DFT results

| Compound | Case | Method | Remark | Result |
|---|---|---|---|---|
| bare TiN(111), ending in Ti | - | RPBE ΔSCF on r²SCAN+rVV10 geometries | its lab check passed, but had no case like this; its calibration, in a metal, may not carry over | core-level Ti 2p3/2 binding energy (interior line, in the bulk, from the Fermi level, calibrated to one measured line) 454.75 eV |
| bare (001) surface of C54-TiSi2 | surface Ti atom (bonded to 6 Si, and to 5 C of the adsorbate; 0.5 Å above the adsorbate-free surface's top heavy atom) beside intact adsorbed Pt(MeCp)Me3, surface coverage 0.64 nm⁻² | RPBE ΔSCF on r²SCAN+rVV10 geometries | its lab check passed, but had no case like this; the thin slab distorts; the surface is metastable, as it has a lower form; partly dissociated, with a bond stretched by over 18%; its calibration, in a metal, may not carry over; at best metastable, as a reacted form is lower | core-level Ti 2p3/2 binding energy (from the Fermi level, calibrated to one measured line) 454.25 eV |